Computed values

NbGe7C8 (P3m1) was studied in DFT (LDA), where its calculated band gap equals 0.0 eV.
TiRhCoCd (F-43m) was studied in HISS, where its volume per atom equals 14 Å^3/atom.
Ga2Al3BAs6 (Cm) (+1.2% biaxial strain in the (010) plane) was studied in EV93, where its m_h* (harmonic average over directions) equals 0.200 m₀.
Within DFT (PBEsol), 2H-ScCuO2 (P63/mmc) (+4.5% shear strain between [11-20] and [1-100]) is found to have an E_strained − E_unstrained of 5.812 meV/atom and a stress in shear of 3.288 GPa.
Within DFT (PBEsol), the Co-Pd compound CoPd5 (R32) is found to have a magnetic moment of 0.6 μB/atom.
ordered ZnGa0.5Al0.5 (Pmma) was studied in DFT (LDA) (remark: doubtful: it includes the strain energy of another functional's geometry), where its formation enthalpy equals 0.0 eV/atom.
the Ru-Co-Ni compound RuCo2Ni (Cm) (biaxially strained by +4.5% in the (010) plane) was studied in DFT (PBEsol), where its maximum first-shell bond length around cobalt equals 2.638 Å and its out-of-plane strain normal to (010) equals -2.344 %.
Li3ScBi2 (P-3m1) was studied in r2SCAN-L, where its electronic DOS in a window of about ±0.2 eV centered on the Fermi energy equals 0.150 states/eV per atom.